DFT results

| compound | symmetry | system | theory | remark | result |
|---|---|---|---|---|---|
| Sr3AsSb | #221 | pressurized to 1 GPa | DFT (PBEsol) | doubtful: the gap is so narrow that the bands may be inverted | electron effective mass 0.03 m_e |
| Li4VO4 | I-4 | - | PET-OMat-S (machine-learned potential) | without LO-TO splitting | highest zone-center phonon 714 cm-1 |
| Ni3Pd3CoMn | #115 | (100) in-plane biaxial strain of -1.5% | DFT (PBEsol) | - | volume 12.3 Å³/atom |
| BaCaHf2O6 | P4/mmm | - | DFT (PBE) | - | formation energy -3.34 eV/atom |
| NbZn2 | Fd-3m | - | SevenNet-l3i5 (machine-learned potential) | - | longitudinal speed of sound in a polycrystal 5.214 km/s; transverse speed of sound in a polycrystal 2.625 km/s; elastic Debye temperature 354.3 K |
| Hg2PbP2 | P-4m2 | at 1.5 GPa | DFT (PBE) | - | volume 23.5 Å³/atom |
| Mo3WS6Te2 | #44 | (010) in-plane biaxial strain of -1.5% | r2SCAN+D3(BJ) | - | lattice constant a 3.202 Å; lattice constant b 26.56 Å; lattice constant c 5.513 Å; density 6.511 g/cm³; mean distance to the nearest neighbour 2.442 Å; shortest distance from Te to its first shell of neighbours 2.691 Å |
| Y2ScN3 | #164 | - | DFT (PBEsol) | doubtful | elastic constant C44 137.4 GPa; Poisson's ratio (Hill average) 0.203; longitudinal speed of sound in a polycrystal 8.077 km/s; transverse speed of sound in a polycrystal 4.931 km/s; elastic Debye temperature 685.1 K |
| CsTlIF2 | Imm2 | - | PET-MAD-S 1.6 (machine-learned potential) | - | lowest optical phonon at the zone centre (negative if imaginary) -28.80 cm⁻¹ |
| CdFe4Mn2Ge | #166 | - | DFT (PBEsol) | - | magnetic moment 1.33 μB/atom |
| Cs2CuAsI6 | Fm-3m | - | SevenNet-0 (machine-learned potential) | - | lowest optical phonon at the zone centre (negative if imaginary) -68.17 cm⁻¹ |
| Ga5InNAs5 | #156 | - | PET-OMAD-S (machine-learned potential) | - | bulk modulus 68 GPa |